Computed values

crystal & system & theory & remark & result \\
\hline
Si & (N_Si–Ga_Si) defect complex, in its lowest form at each charge & r2SCAN & - & V_rel (q = 0) -17.9 Å^3; slope of the defect formation energy versus biaxial strain in the (001) plane (tensile positive) for charge state 0 137 meV/%; minimum ∂E_form/∂ε over orientations, uniaxial tension along [110] with lateral relaxation, charge state 0 38 meV/%; strain sensitivity of the defect formation energy under [110] uniaxial tensile stress, signed maximum over orientations (q = 0) 90 meV/% \\
defective SrTiO3 in the perovskite structure with 1 O vacancy and 2 Ti-site Ga per 8 f.u. & lowest arrangement found, stress-free, space group Pm, pseudocubic axes a ≤ b ≤ c, single domain at 0 K and fixed strain & PBEsol & the same calculation in r2SCAN+rVV10 missed its lab check; a very soft mode makes the permittivity uncertain along one axis; functionals disagree over twofold along one direction; the cell is polar, so this may be a frozen ferroelectric's response; its symmetry isn't settled; omits the quantum motion that keeps real SrTiO3 non-polar & directionally averaged static relative permittivity εr 1430; zero-frequency relative permittivity along a 134; static κ along the b axis 155; static dielectric constant along c 3990 \\
an isolated pair of neutral O and Cr atoms & lowest electronic state found, head-on collision, by centre-of-mass energy & scalar-relativistic PBE0 & not checked against measurements & distance of closest approach at 1000 eV 0.3686 Å; distance of closest approach at 3000 eV 0.2284 Å \\
Si_2O≡Si dangling bond near the Si(001)/SiO2 interface & 1.2 Å into the Si from interface 1, total charge -1, reaction: Si-H → bare Si + H in a nearby bond & r2SCAN + harmonic transition-state theory & one path at one site in one model; a carrier stays in the bands, so the reacting atoms have another charge; only H's modes are counted; no tunnelling; the same calculation in HSE06 missed its lab check & H/D KIE for the forward step at 125 °C 2.0; H/D KIE for the forward step at 400 °C 1.6; reverse-rate isotope ratio, H over D, at T = 125 °C 1.7; reverse-rate isotope ratio, H over D, at T = 400 °C 1.5 \\